First-principles data

Formula; Space group; Functional; Remark; Onset of direct absorption at 1 per μm [eV]; Computed onset above band gap [eV]; Onset of direct absorption at 10 per μm [eV]; Direct absorption at 589 nm [per μm]; Efficiency of an ideal solar cell 0.5 μm thick by direct absorption [%]
matlockite-type lead bromide fluoride; -; r2SCAN shifted to the HSE06 gap; -; 4.58; 1.06; 4.72; 0.00; 0.0
C6H14Cl3N2NaO8; P-1; r2SCAN+rVV10 shifted to the HSE06 gap; -; 4.47; 0.03; 4.59; 0.00; 0.0
C8H11N5O3; P-1, triclinic; r2SCAN+rVV10 shifted to the HSE06 gap; -; 4.29; 0.08; 4.38; 0.00; 0.0
CaMg2OsH8; P-3m1; r2SCAN shifted to the HSE06 gap; -; 4.86; 0.79; 5.03; 0.00; 0.0
RbK(NH2)2; Pm, monoclinic; r2SCAN+rVV10 shifted to the HSE06 gap; -; 3.57; 0.08; 5.72; 0.00; 0.9
Rb2MoO2S2; C2/c; r2SCAN+rVV10 shifted to the HSE06 gap; -; 3.15; 0.24; 3.20; 0.00; 2.8
Ag3In2(PO4)3; C2/c; r2SCAN shifted to the HSE06 gap; -; 4.19; 1.19; 6.27; 0.00; 0.4
K7PbBi2B15O30; R32, rhombohedral; r2SCAN shifted to the HSE06 gap with spin–orbit coupling; -; 4.54; 0.59; 4.73; 0.00; 0.0
Na3WO4Cl; P4/nmm, tetragonal; r2SCAN shifted to the HSE06 gap; -; 6.65; 0.39; 6.82; 0.00; 0.0
MgMn2(PO4)2; P1, triclinic; r2SCAN+U shifted to the HSE06 gap; -; 6.04; 1.09; 7.12; 0.00; 0.0
Sr2UZrO6; P21/c; r2SCAN+U shifted to the HSE06 gap; -; 2.95; 0.18; 6.10; 0.00; 4.8
Sr6N3Br2F; P-3m1, trigonal; r2SCAN shifted to the HSE06 gap; -; 2.85; 0.16; 3.31; 0.00; 6.0
Ag2MnCl4; I-42m; r2SCAN+U+rVV10 shifted to the HSE06 gap; -; 3.72; 0.05; 5.42; 0.00; 0.5
C24H16Mo3N4O9; C2, monoclinic; r2SCAN+rVV10 shifted to the HSE06 gap; -; 3.37; 0.04; 3.89; 0.00; 1.8
C18H17NO; P-1; r2SCAN+rVV10 shifted to the HSE06 gap; -; 4.38; 0.06; 4.40; 0.00; 0.0
NaPbClF2; Cmcm, orthorhombic; r2SCAN shifted to the HSE06 gap; -; 5.70; 0.39; 5.90; 0.00; 0.0
C13H11BrF3NO4; P-1, triclinic; r2SCAN+rVV10 shifted to the HSE06 gap; -; 4.31; 0.00; 4.35; 0.00; 0.0
K2BaPbF8; P2/m, monoclinic; r2SCAN shifted to the HSE06 gap; -; 4.50; 0.47; 5.90; 0.00; 0.0
CsK2BiCl6; C2/c, monoclinic; r2SCAN+rVV10 shifted to the HSE06 gap; -; 4.83; 0.03; 5.00; 0.00; 0.0
SbP4O12; P-1; r2SCAN shifted to the HSE06 gap; -; 3.64; 0.05; 3.69; 0.00; 0.7
SrMnGe2S6; C2/c, monoclinic; r2SCAN+rVV10 shifted to the HSE06 gap; -; 2.86; 0.00; 2.97; 0.00; 6.2
CsBe2SbCl8; R-3, rhombohedral; r2SCAN+rVV10 shifted to the HSE06 gap; -; 4.33; 0.09; 4.33; 0.00; 0.0
K2NaErBr6; P2_1/c, monoclinic; r2SCAN+rVV10 shifted to the HSE06 gap; 4f levels left out; 5.96; 0.02; 6.04; 0.00; 0.0
NaHoCl4; P2/c, monoclinic; r2SCAN+rVV10 shifted to the HSE06 gap; 4f levels left out; 6.35; 0.16; 6.62; 0.00; 0.0
UCl4F; I4/m; r2SCAN+rVV10 shifted to the HSE06 gap; -; 4.58; 0.95; 4.85; 0.00; 0.1
Pb3GaCl7; C2/m; r2SCAN shifted to the HSE06 gap with spin–orbit coupling; -; 3.84; 0.29; 3.89; 0.00; 0.2
NaLi2TaSe4; P-42m; r2SCAN+rVV10 shifted to the HSE06 gap; -; 3.60; 0.17; 3.85; 0.00; 0.8
C12H10Cl2HgN4; P-1, triclinic; r2SCAN+rVV10 shifted to the HSE06 gap; -; 4.36; 0.11; 4.52; 0.00; 0.0
β-iron(III) molybdate; -; r2SCAN+U shifted to the HSE06 gap; -; 3.92; 0.01; 4.18; 0.00; 0.1
Sc2O2IBr; C2/m, monoclinic; r2SCAN+rVV10 shifted to the HSE06 gap; -; 4.42; 0.68; 4.77; 0.00; 0.0
C9H12Cl2CuN4; P-1, triclinic; r2SCAN+rVV10 shifted to the HSE06 gap; -; 3.30; 0.14; 5.14; 0.00; 1.9
Rb2ZnCl4 (rubidium zinc chloride); Pnma, orthorhombic; r2SCAN+rVV10 shifted to the HSE06 gap; -; 6.08; 0.10; 6.83; 0.00; 0.0